Within r2SCAN, the (100) surface of YRhGa3Ge (Cmcm) is found to have a WF of 4.2 eV. Within r²SCAN+rVV10, the (131) face of orthorhombic SrNiAs₂ (Cmcm, orthorhombic) (non-spin-polarized) is found to have a WF of 3.8 eV. Within PBEsol, the (101̄2) face of trigonal Ni₃Be₂Si (P3̄m1, trigonal) (non-spin-polarized) is found to have a WF of 5.1 eV. The (101̄2) face of hexagonal Ta₃N (P6₃22, hexagonal) was studied in r2SCAN, where its WF equals 3.9 eV. Within r2SCAN, the (001) surface of TiTcSn4 (I4/mcm) is found to have a WF of 3.7 eV. Within r2SCAN, the (21-30) surface of MgTa2N3 (P63/mcm) is found to have a WF of 3.4 eV. Within r2SCAN, the (130) face of orthorhombic Sr₃Mg₇Ga₄ (Immm, orthorhombic) is found to have a WF of 3.3 eV. Within r2SCAN, the (100) face of tetragonal HfAl (P4/mmm, tetragonal) is found to have a WF of 4.3 eV. Within r2SCAN, the (101̄) face of monoclinic UZr₅C₆ (C2/m, monoclinic) is found to have a WF of 3.3 eV. The (0001) face of hexagonal Mg₃Ag (P6₃/mmc, hexagonal) was studied in r2SCAN, where its WF equals 4.1 eV. Within r²SCAN+rVV10, the (110) face of orthorhombic BaCuSn₂ (Cmcm, orthorhombic) is found to have a WF of 2.8 eV. Within r2SCAN, the (3-1-21) surface of Ti6VO12 (R-3) is found to have a WF of 4.2 eV.